Calculated properties

zirconium orthosilicate (ZrSiO<sub>4</sub>) [I4<sub>1</sub>/amd], Y–La defect pair (Y<sub>Zr</sub>–La<sub>Zr</sub>) by r2SCAN -> double acceptor level (−/2−) above E<sub>v</sub> 0.45 eV
monoclinic HfO2 [P21/c], Nb on Hf's site next to Zr on Hf's site by PBE0 -> donor level (+/0) above E<sub>v</sub> 4.13 eV, acceptor level (0/−) above E<sub>v</sub> 4.88 eV
ordered Bi<sub>2</sub>Se<sub>1.5</sub>S<sub>1.5</sub> [Pmc2<sub>1</sub>], Se vacancy, at (0, 0.05, 0.71), Wyckoff 2a by HSE06 (remark: further charges may be stable) -> transition level (2+/0) above E<sub>v</sub> 1.42 eV, transition level (2+/0) below E<sub>c</sub> 0.26 eV
Sn<sub>5</sub>Te<sub>6</sub>(001) [C2/m], top layer half a layer of Sn, then 3 Te by r2SCAN+rVV10 -> WF 4.54 eV
Y<sub>7</sub>Pt<sub>2</sub>Se<sub>2</sub>(100) [Imm2], top layer Y<sub>7</sub>Pt<sub>2</sub>Se<sub>2</sub>, then Y<sub>7</sub>Pt<sub>2</sub>Se<sub>2</sub> by r2SCAN -> scalar surface stress ½ Tr f (positive if tensile) 1.5 N/m
Ba2P2S6 [P21/c], (011) surface, ending in BaS over S by r2SCAN+rVV10 -> outward relaxation of surface S atoms relative to the slab center -0.12 Å, outward relaxation of surface Ba atoms relative to the slab center -0.73 Å
CaCuCrS<sub>3</sub>(10-1) [P2<sub>1</sub>/m], top layer Ca, then S by r2SCAN -> computed forbidden gap width at the crystal surface 0.57 eV
Ho3CuSiS7 [P63], (11-20) surface, ending in Ho over HoS, from the bulk band edges by HSE06 (remark: 4f levels left out) -> valence band maximum below the vacuum level 5.05 eV
NiSb<sub>3</sub>(110) [Im-3], top layer Sb, then 2 Sb and, on the other side, top layer 2 Sb, then Ni<sub>2</sub>Sb<sub>2</sub> by r2SCAN -> average surface energy of the two slab faces 0.56 J m-2, mean tensile surface stress averaged over in-plane directions 0.9 N/m
Ba<sub>4</sub>WN<sub>4</sub>Cl<sub>2</sub>(001) [P2<sub>1</sub>/m], top layer Ba, then Cl, from the bulk band edges by HSE06 -> EA 0.05 eV
CrVO4-type indium vanadate, vanadium-on-In antisite defect by HSE06 -> double donor level (2+/+) above E<sub>v</sub> 0.72 eV, double donor level (2+/+) below E<sub>c</sub> 3.99 eV, donor level (+/0) above E<sub>v</sub> 2.25 eV, donor level (+/0) below E<sub>c</sub> 2.46 eV, acceptor level (0/−) above E<sub>v</sub> 4.02 eV, acceptor level (0/−) below E<sub>c</sub> 0.69 eV
Zr3C2N [P-3m1], (10-11) surface, ending in half a plane of Zr over C, Zr and N by r2SCAN -> scalar surface stress ½ Tr f (positive if tensile) 1.0 N/m